formula  case  functional  remark  result
amorphous Si53La31Al16 oxide  -  r²SCAN+rVV10  a learned potential made the glass  mass density ρm 3.925 g/cm3; tensile modulus 78.763 GPa; average number of nearest neighbors per cation 5.069; mean bond length 2.047 Å; formation energy E_f -3.289 eV/atom
amorphous hafnium zirconium oxide (Hf₀.₈₃Zr₀.₁₇O₂)  -  r²SCAN+rVV10  a learned potential made the glass; this method failed its lab check; its conductivities tend to be low  Allen–Feldman thermal conductivity κAF at 300 K 0.867 W/m·K; thermal diffusivity α at 300 K 0.341 mm²/s
amorphous silicon-nitrogen-oxygen (36.4 at.% Si, 18.2 at.% N and 45.5 at.% O)  Fe_Si defect  HSE06 hybrid DFT  this method missed its lab check in oxides; a learned potential made the glass; HSE06 spreads holes too much in silica; only 2 of 6 sites gave a value  standard deviation over sites of the vertical charge transition level above the VBM, charge +1 to 0 0.29 eV; standard deviation over sites of the vertical charge transition level above the VBM, charge -1 to 0 0.24 eV
amorphous Zr₀.₃₉Hf₀.₃₅Ti₀.₁₇La₀.₀₉O₁.₉₆  -  r²SCAN+rVV10  a learned potential made the glass  isochoric specific heat capacity from harmonic phonons at 100 K 0.150 kJ/(kg K); isochoric specific heat capacity from harmonic phonons at 150 K 0.230 kJ/(kg K); isochoric specific heat capacity from harmonic phonons at 200 K 0.293 kJ/(kg K); isochoric specific heat capacity from harmonic phonons at 250 K 0.339 kJ/(kg K); isochoric specific heat capacity from harmonic phonons at 300 K 0.373 kJ/(kg K); isochoric specific heat capacity from harmonic phonons at 400 K 0.415 kJ/(kg K)
amorphous CH (atomic ratio C:H = 56:44, 2.476 g/cc)  -  r²SCAN+rVV10  a learned potential made the glass; the glass is under strong stress  amorphous limit of thermal conductivity (Cahill–Pohl) at 300 K 2.1 W/m·K; high-temperature minimum thermal conductivity (Cahill model) 5.8 W/m·K; vL 13.9 km/s; vT 7.94 km/s
amorphous zirconium-aluminum-oxygen (18.2 at.% Zr, 18.2 at.% Al and 63.6 at.% O)  Clᵢ defect, mean across sites  HSE06 hybrid DFT  this method failed its lab check; a learned potential made the glass  (+/0) level relative to the valence band maximum 2.06 eV; (+/0) level's depth below the conduction band minimum 3.21 eV; (0/−) level relative to the valence band maximum 1.14 eV; (0/−) level's depth below the conduction band minimum 4.13 eV; (+/−) level relative to the valence band maximum 1.60 eV; (+/−) level's depth below the conduction band minimum 3.67 eV
amorphous CaMgSi2O6  Ti on Mg's site, mean over sites  HSE06 hybrid DFT  this method failed its lab check; a learned potential made the glass; HSE06 spreads holes too much in silica  (2+/+) level relative to the valence band maximum 2.57 eV; (2+/+) level's depth below the conduction band minimum 3.16 eV; (+/0) level relative to the valence band maximum 4.40 eV; (+/0) level's depth below the conduction band minimum 1.33 eV; (0/−) level relative to the valence band maximum 5.23 eV; (0/−) level's depth below the conduction band minimum 0.51 eV
amorphous boron magnesium silicon oxynitride (B₀.₅₃Mg₀.₃₁Si₀.₁₆O₁.₀₉N₀.₂₂₃)  -  r²SCAN with HSE06's shift  a learned potential made the glass  theoretical Eg (Tauc) 5.845 eV; refractive index (633 nm) 1.615